Calculations on ILi3S (R3) with PBE+D3(BJ) yield an electron band mass of 0.34 m_0.